First-principles data

Crystal, Symmetry, Case, Theory, Remark, Result
GeS2, P3121, -, PBEsol, -, lowest optical phonon at the zone centre (negative if imaginary) 49.97 cm⁻¹
AlGa3N2P2, P3m1, +1.5% uniaxial strain parallel to [11-20], PET-OMat-S (machine-learned potential), -, volume 16.2 Å³ per atom
Rh3Ti2W, P4/mmm, -, r2SCAN+SOC, -, density of states within about 0.2 eV of the Fermi level 0.846 states/eV per atom
C3Nb2Zr, Immm, -, SOGGA, -, energy of formation -0.74 eV per atom
AgAl2Cu3Ni, Cm, -, MACE-MPA-0 (machine-learned potential), -, energy of formation -0.19 eV per atom
BIn3N3P, P3m1, (11-20) in-plane biaxial strain of -2%, r2SCAN, without LO-TO splitting, top optical phonon 949 cm⁻¹
NbPtSn2Te8, P2/m, -, optPBE-vdW, -, energy of formation -0.20 eV per atom
Ta2VGeSi5, C2, -, HSE06, -, density of states within about 0.2 eV of the Fermi level 0.312 states/eV per atom
AsF6LiRb2, Fm-3m, -, PBEsol, without LO-TO splitting, top optical phonon 464 cm⁻¹
LaNiGe, I41md, -, PET-OMat-S (machine-learned potential), -, shear modulus (Hill average) 23.60 GPa; Young's modulus (Hill average) 64.81 GPa; elastic constant C11 110.5 GPa; elastic constant C12 61.19 GPa; elastic constant C13 76.78 GPa; elastic constant C33 120.7 GPa
AgPdSc, Fmm2, -, HSE06, -, volume 17.9 Å³ per atom
K2O2Pd, Cmc21, -, HSE06, -, calculated band gap 3.30 eV
F6LiRbZr, P312, -, PBE0+SOC, -, calculated smallest direct gap 10.16 eV
LiGaTe2, P3m1, -, SOGGA11, doubtful: it includes the strain energy of another functional's geometry, energy of formation -0.40 eV per atom
lithium hydrogen selenide, Ama2, -, PBE0, -, calculated smallest direct gap 4.469 eV
N4ScV3, Cmmm, -, PBEsol, -, elastic Debye temperature 896.1 K